Computed values

compound	system	method	remark	infrared intensity (per cell, field normal to the surface) [km/mol]
amorphous SiO2 with 4.1 OH per nm²	band of the Si-O stretch of OH bonded to Si (mixed with the Si-O stretch of O bonded to Hf and Si; the higher in wavenumber of 2 such; one mode per cell) at the reacting site after the step O-H* + O-HfI3* → (O)2HfI2* + HI (earlier: HfI4 binds at O-H and loses I as HI), 1.5 nm² cell	r²SCAN+rVV10	not checked against measurements; one small patch, and a learned potential made the glass; the product may have lower forms	50